DFT results

crystal  space group  case  theory  remark  largest local magnetic moment on any atom [μB]
Mo3Al  Pm-3n  free-standing 0.61 nm thick (110) film, 7 atomic layers, both faces Mo-terminated and cut 0.87 Å above the next Al layer  PBEsol on rescaled r²SCAN geometries  functionals differ widely on its moments  0.00
tantalum carbide  Fm-3m  freestanding [110]-oriented nanowire, 1.27 nm in diameter,, 36 atoms per repeat, as Ta18C18  RPBE on rescaled r²SCAN geometries  functionals differ widely on its moments; its moments gain little, and may vanish with more k-points; another spin state competes  0.00